Calculated properties

Task: estimate the rev-vdW-DF2//r²SCAN+rVV10 result for the reaction N-MoCl4* + NH3 → N-MoCl3(NH2)* + HCl (co-reactant's ligand exchange; following N-H* + MoCl5 → N-MoCl4* + HCl; the grafted Mo is bonded to one N of the surface; one surface proton has also moved) on β-Si3N4(0001) with 6.0 NH2 and 6.0 NH per nm² (1.50 nm² cell) (remark: not checked against measurements).
Answer: adsorption energy before reaction (negative if bound) -0.80 eV

Q: What does r²SCAN+rVV10 give for the etch step (*Ge)(*Si)SiCl2 + HCl(g) → (*Si)SiCl3 + *GeH (HCl breaking the Si-Ge back bond; once the site has reacted with 1 Cl2; Ge in place of one of the site's Si neighbours) on Si(100)-(2×1):Cl with one Cl on each dimer atom (1.18 nm² surface cell) (remark: not checked against measurements; includes the strain of a crowded layer)?
A: The adsorption energy before reaction (negative if bound) is -0.11 eV and the reaction energy (from the separated reactants to the product) is -0.95 eV.

Q: What does rev-vdW-DF2//r²SCAN+rVV10 give for the etch step (*Ge)(*GeH)(*Si)Si(OH) + H2O(g) → (*Ge)(*GeH)Si(OH)2 + *SiH (H2O breaking the Si-Si back bond) on Si₀.₅Ge₀.₅(100)(2×1) with two H per dimer (one on each atom) (initial d(Si–O) = 1.66 Å, d(Si–Si) = 2.36 Å, d(Si–Ge) = 2.40 and 2.47 Å at the reacting Si, 2.36 Å bond cleaved, 1.22 nm² supercell) (remark: not checked against measurements; one random arrangement of the alloy)?
A: The adsorption energy before reaction (negative if bound) is -0.49 eV, the reaction energy (from the separated reactants to the product) is -0.42 eV and the reaction energy (from the separated reactants to the product, at the best site found) is -0.48 eV.

Q: What does ωB97M-V//r²SCAN+rVV10 with a CCSD(T) cluster correction give for the etch step (*O)2SiF2 + Cl(g) → (*O)SiClF2 + *O• (Cl• breaking the Si-O back bond, from the Si side; once the site has reacted with 1 HF) on amorphous SiO₂ with 4.1 F/nm² (1.45 nm² cell, Si site starting with 1.56 and 1.57 Å bonds to F and 1.60 and 1.60 Å bonds to O) (remark: not checked against measurements; one patch of a glass that a learned potential made; one site of one small amorphous model; the surface is metastable, as it has a lower form; without the halogen atom's spin-orbit coupling)?
A: The adsorption energy before reaction (negative if bound) is -0.16 eV and the reaction energy (from the separated reactants to the product) is 1.39 eV.

Q: What does HSE06-D3(BJ)//r²SCAN+rVV10 give for the etch step (*Ge)2(*GeH)GeH + HF(g) → (*Ge)2(*GeH)GeF + H2(g) (HF replacing H) on H-terminated Ge(100)-(2×1) (one H per dimer atom) (1.28 nm² surface cell) (remark: not checked against measurements)?
A: The adsorption energy before reaction (negative if bound) is -0.20 eV, the reaction energy (from the separated reactants to the separated products) is -0.21 eV, the reaction energy (from the separated reactants to the adsorbed products, before desorption) is -0.29 eV and the desorption energy of the gaseous product is 0.08 eV.

Task: estimate the RPBE//r²SCAN+rVV10 result for the reaction NH3(g) → NH2* + H* (dissociative adsorption; NH2 goes to the Ga atom and H to the N atom) at two bonded surface atoms (bare Ga and bare N) on adsorbate-free GaN(101̄0) with one Sc incorporated in the top layer at the closest like site not bonded to the reaction center (1.32 nm² surface cell) (remark: not checked against measurements; the adsorbed state is at another site).
Answer: adsorption energy before reaction (negative if bound) -1.00 eV